{"formula": "gaseous MoBr(CO)4⁺", "case": "singlet, cation of: bromotetracarbonylmolybdenum", "xc": "PBE0-D3(BJ)//ωB97X-D3(BJ)", "remark": "a ground state's spin is unsure", "electronic energy of the triplet relative to the singlet [eV]": 0.21}
{"formula": "gaseous TaO(NH2)", "case": "name: amidooxotantalum", "xc": "ωB97M-V//ωB97X-D3(BJ)", "remark": "spin-contaminated", "electronic energy of the triplet relative to the singlet [eV]": 0.41}
{"formula": "gaseous Ru(CO)3", "case": "name: tricarbonylruthenium", "xc": "ωB97M-V//ωB97X-D3(BJ)", "electronic energy of the triplet relative to the singlet [eV]": 0.30}
{"formula": "gaseous Si(SiH3)2", "case": "name: bis(silyl)silicon", "xc": "PBE0-D3(BJ)//ωB97X-D3(BJ)", "electronic energy of the triplet relative to the singlet [eV]": 0.25}
{"formula": "gaseous SnCl(NMe2)2⁺", "case": "singlet, cation of: chlorobis(dimethylamido)tin", "xc": "PBE0-D3(BJ)//ωB97X-D3(BJ)", "remark": "a ground state's spin is unsure", "electronic energy of the triplet relative to the singlet [eV]": -0.10}
{"formula": "gaseous IrO2F", "case": "name: fluorodioxoiridium", "xc": "B2GP-PLYP-D3(BJ)//ωB97X-D3(BJ)", "electronic energy of the triplet relative to the singlet [eV]": 0.79}
{"formula": "gaseous IrO2F2⁺", "case": "singlet, cation of: difluorodioxoiridium", "xc": "r2SCAN-D4//ωB97X-D3(BJ)", "electronic energy of the triplet relative to the singlet [eV]": 0.29}
{"formula": "gaseous HfH2F⁻", "case": "singlet, anion of: fluorodihydridohafnium", "xc": "ωB97M-V//ωB97X-D3(BJ)", "electronic energy of the triplet relative to the singlet [eV]": 0.32}
{"formula": "gaseous ZrCl2Br⁻", "case": "singlet, anion of: bromodichlorozirconium", "xc": "ωB97M-V//ωB97X-D3(BJ)", "remark": "a ground state's spin is unsure; spin-contaminated", "electronic energy of the triplet relative to the singlet [eV]": 0.03}
{"formula": "gaseous Ru(C2H4)(CO)2", "case": "name: dicarbonyl(ethylene)ruthenium", "xc": "ωB97M-V//ωB97X-D3(BJ)", "electronic energy of the triplet relative to the singlet [eV]": 0.38}
{"formula": "gaseous RuOBr2", "case": "name: dibromooxoruthenium", "xc": "r2SCAN-D4//ωB97X-D3(BJ)", "remark": "a ground state's spin is unsure", "electronic energy of the triplet relative to the singlet [eV]": -0.03}
{"formula": "gaseous PtBr(CO)⁺", "case": "singlet, cation of: bromo(carbonyl)platinum", "xc": "PBE0-D3(BJ)//ωB97X-D3(BJ)", "electronic energy of the triplet relative to the singlet [eV]": 0.38}
{"formula": "gaseous LaI2⁻", "case": "singlet, anion of: lanthanum diiodide", "xc": "B2GP-PLYP-D3(BJ)//ωB97X-D3(BJ)", "electronic energy of the triplet relative to the singlet [eV]": 0.26}
{"formula": "gaseous Mo(iPrCp)2H⁺", "case": "singlet, rearranged, cation of: hydridobis(isopropylcyclopentadienyl)molybdenum", "xc": "B2GP-PLYP-D3(BJ)//ωB97X-D3(BJ)", "remark": "a ground state's spin is unsure", "electronic energy of the triplet relative to the singlet [eV]": 0.26}
{"formula": "gaseous WO2", "case": "name: tungsten dioxide", "xc": "B2GP-PLYP-D3(BJ)//ωB97X-D3(BJ)", "electronic energy of the triplet relative to the singlet [eV]": 0.22}
{"formula": "gaseous HfCp2Me⁻", "case": "singlet, anion of: bis(cyclopentadienyl)(methyl)hafnium", "xc": "ωB97M-V//ωB97X-D3(BJ)", "remark": "more diffuse functions might bind the anion more", "electronic energy of the triplet relative to the singlet [eV]": 0.21}
{"formula": "gaseous HCS⁻", "case": "singlet, anion of: thioformyl radical", "xc": "ωB97M-V//ωB97X-D3(BJ)", "electronic energy of the triplet relative to the singlet [eV]": 0.49}
{"formula": "gaseous W(OH)4", "case": "name: tetrahydroxotungsten", "xc": "B2GP-PLYP-D3(BJ)//ωB97X-D3(BJ)", "electronic energy of the triplet relative to the singlet [eV]": 0.42}
{"formula": "gaseous HfH(NMe2)2⁻", "case": "singlet, anion of: bis(dimethylamido)hydridohafnium", "xc": "B2GP-PLYP-D3(BJ)//ωB97X-D3(BJ)", "electronic energy of the triplet relative to the singlet [eV]": 0.47}
{"formula": "gaseous ScCl2⁻", "case": "singlet, anion of: scandium dichloride", "xc": "r2SCAN-D4//ωB97X-D3(BJ)", "electronic energy of the triplet relative to the singlet [eV]": 0.09}
{"formula": "gaseous Mo(EtCp)(CO)(NO)", "case": "name: carbonyl(ethylcyclopentadienyl)(nitrosyl)molybdenum", "xc": "r2SCAN-D4//ωB97X-D3(BJ)", "electronic energy of the triplet relative to the singlet [eV]": 0.26}
{"formula": "gaseous Rh(MeCp)(C2H4)", "case": "name: (ethylene)(methylcyclopentadienyl)rhodium", "xc": "B2GP-PLYP-D3(BJ)//ωB97X-D3(BJ)", "electronic energy of the triplet relative to the singlet [eV]": 0.60}
{"formula": "gaseous Rh(acac)2⁺", "case": "singlet, cation of: bis(acetylacetonato)rhodium", "xc": "B2GP-PLYP-D3(BJ)//ωB97X-D3(BJ)", "remark": "a ground state's spin is unsure", "electronic energy of the triplet relative to the singlet [eV]": 0.09}
{"formula": "gaseous OsO", "case": "name: osmium monoxide", "xc": "B2GP-PLYP-D3(BJ)//ωB97X-D3(BJ)", "remark": "a ground state's spin is unsure; lacks the spin-orbit correction", "electronic energy of the triplet relative to the singlet [eV]": -0.03, "electronic energy of the quintet relative to the singlet [eV]": 0.04}